According to DFT (r2SCAN), LaIrGe₃ (#107) has a phonon energy below which half of the resistivity at 77 K lies of 12 meV.
According to DFT (r2SCAN), CaNi₂Si₂ (#139) has a phonon energy below which half of the resistivity at 77 K lies of 16 meV.
According to DFT (r2SCAN), InBi (#129) has a phonon energy below which half of the resistivity at 77 K lies of 4.8 meV.
According to PBEsol with spin–orbit coupling, Lu₄Ir₇Ge₆ (#229) has a phonon energy below which half of the resistivity at 77 K lies of 15 meV.
At the DFT (r2SCAN) level, B2 TiTc shows a phonon energy below which half of the resistivity at 77 K lies of 21 meV.
According to DFT (r2SCAN), Y₂NiZn (#11) has a phonon energy below which half of the resistivity at 77 K lies of 11 meV.
According to DFT (r2SCAN), SrIrGa6 (P4/mmm) has a phonon energy below which half of the resistivity at 77 K lies of 10 meV.
At the DFT (r2SCAN) level, Zr3ZnN (Cmcm) shows a phonon energy below which half of the resistivity at 77 K lies of 15 meV.
At the PBEsol with spin–orbit coupling level, YAu₂Si₂ (#139) shows a phonon energy below which half of the resistivity at 77 K lies of 8.6 meV.
At the DFT (r2SCAN) level, Sc₃NiC₄ (#71) shows a phonon energy below which half of the resistivity at 77 K lies of 25 meV.
According to DFT (r2SCAN), Nb₂BN (#63) has a phonon energy below which half of the resistivity at 77 K lies of 16 meV.
At the PBEsol with spin–orbit coupling level, ordered W₀.₂₅Mo₀.₇₅ (#225) shows a phonon energy below which half of the resistivity at 77 K lies of 22 meV.
According to PBEsol with spin–orbit coupling, LaPt₂B (#180) has a phonon energy below which half of the resistivity at 77 K lies of 8.7 meV.
At the DFT (r2SCAN) level, CaMg2Au (Cmcm) shows a phonon energy below which half of the resistivity at 77 K lies of 8.6 meV.
At the PBEsol with spin–orbit coupling level, ThRhSi₃ (#107) shows a phonon energy below which half of the resistivity at 77 K lies of 15 meV.
At the PBEsol with spin–orbit coupling level, Sc₄GeTe₃ (#65) shows a phonon energy below which half of the resistivity at 77 K lies of 12 meV.
At the PBEsol with spin–orbit coupling level, Y4ZnTe3 (Cmmm) shows a phonon energy below which half of the resistivity at 77 K lies of 11 meV.
According to PBEsol with spin–orbit coupling, shandite-type Ni3Sn2S2 (R-3m) has a phonon energy below which half of the resistivity at 77 K lies of 13 meV.
According to DFT (r2SCAN), MgNb₃Ru₄ (#139) has a phonon energy below which half of the resistivity at 77 K lies of 14 meV.
According to DFT (r2SCAN), ZrNbB₄ (#191) has a phonon energy below which half of the resistivity at 77 K lies of 26 meV.
At the PBEsol with spin–orbit coupling level, Sc₅Sb₄Te (#87) shows a phonon energy below which half of the resistivity at 77 K lies of 13 meV.
At the DFT (r2SCAN) level, TiCoGa5 (P4/mmm) shows a phonon energy below which half of the resistivity at 77 K lies of 15 meV.
According to PBEsol with spin–orbit coupling, SrPtSi₃ (#107) has a phonon energy below which half of the resistivity at 77 K lies of 15 meV.
At the DFT (r2SCAN) level, Pd2Zn (Pnma) shows a phonon energy below which half of the resistivity at 77 K lies of 12 meV.